HSE06 predicts that a (100)-oriented surface of Pd$_2$Au$_8$Al [C2/m] (6.9 Å film) has a work function of 5.0 eV. r2SCAN gives a (100)-oriented surface of TiMo$_2$Ga$_2$ [P4/mbm] (10.0 Å film) a work function of 4.3 eV. SG4 predicts that a (010)-oriented surface of InAuZrTe$_3$ [Cmcm] (22.4 Å film) has a work function of 3.9 eV. r2SCAN+SOC gives a (110)-oriented surface of Hf$_2$Zr$_2$NbN$_5$ [I4mm] (4.5 Å film) a work function of 2.9 eV. LDA gives the (110) surface of Zn3Al [P4/mmm] (9.8 Å film) (remark: doubtful) a work function of 4.8 eV. PBEsol gives a (11$\bar{2}$0)-oriented surface of ordered AlP$_{0.5}$Sb$_{0.5}$ [R3m] (6.2 Å film) a work function of 5.1 eV. r2SCAN+rVV10 gives the (100) surface of TaRuO4 [I41md] (10.2 Å film) a work function of 5.3 eV. BEEF-vdW predicts that the (11-20) surface of V2RhC [R3m] (8.5 Å film) has a work function of 4.3 eV.